Calculated properties

| formula | symmetry | system | theory | remark | result | experiment |
|---|---|---|---|---|---|---|
| CuInAg intermetallic | I4mm | cell parameters taken from CuInSn | rev-vdW-DF2 | - | average nearest-neighbor distance 2.844 angstrom; average distance from the Ag site to its 13 nearest neighbors 3.180 angstrom | - |
| AlBNP | P-6m2 | cell parameters taken from AlBNAs | PBE+D3 | - | theoretical VBM–CBM gap 0.41 eV | - |
| NaH | Fm-3m | +1% biaxial strain in the (001) plane | PBE | - | minimum optical phonon frequency ω_min at the Γ point (imaginary modes negative) 456.4 cm-1; orientationally averaged electronic relative permittivity ε_r,∞ 3.129 | - |
| NbP | P-6m2 | +1% biaxial strain in the (0001) plane | PBE | - | cell volume per atom 16.3 Å3/atom | - |
| Sn2PbSi5 | Cmm2 | - | MACE-MPA-0 (machine-learned potential) | - | cell volume per atom 26.1 Å3/atom | - |
| Zn6Te5O | P31m | - | MACE-MPA-0 (machine-learned potential) | - | minimum optical phonon frequency ω_min at the Γ point (imaginary modes negative) 49.00 cm-1 | - |
| SnZrNb2S8 (tin zirconium niobium sulfide) | P3m1 | - | PBE+D3(BJ) | - | elastic tensor component C33 48.61 GPa; elastic tensor component C44 15.58 GPa | - |
| Ti2Ta2Ru5Al | Amm2 | -1% uniaxial strain along [001] | PBEsol | doubtful | electronic DOS in a window of about ±0.2 eV centered on the Fermi energy 0.339 states/eV per atom | - |
| Al3In | I4/mmm | - | PET-OMat-S (machine-learned potential) | - | cell volume per atom 19.3 Å3/atom | - |
| BaCo2As2 | I4/mmm | +4.5% biaxial strain in the (001) plane | PBE | - | net magnetic moment μ 0.23 μB per atom | - |
| Pb2HfNbO6 | P4/mmm | +1.2% biaxial strain in the (110) plane | PBEsol | - | relative change in the (110) interplanar spacing -1.205 % | - |
| HfGeSi2O8 | Pmmm | at 10 gigapascals | HSE06@PBE | - | theoretical VBM–CBM gap 3.79 eV | - |
| Sc2AlY3N6 (scandium aluminum yttrium nitride) | P2/m | - | rSCAN | - | theoretical VBM–CBM gap 0.60 eV | - |
| LaLuO3 (lanthanum lutetium oxide) | P3m1 | - | PW91 | - | theoretical VBM–CBM gap 3.58 eV | LaLuO3 (perovskite, Pnma): optical gap = 5.6 eV |
| TiVCN | R3m | on the lattice of TiNbCN | PW91 | - | theoretical VBM–CBM gap 0.00 eV | - |
| ordered Ge1.5Si1.5N4 | C2 | (010) in-plane biaxial strain of -1.2% | PBE | doubtful | directionally averaged hole effective mass (harmonic mean) 1.394 m_0 | - |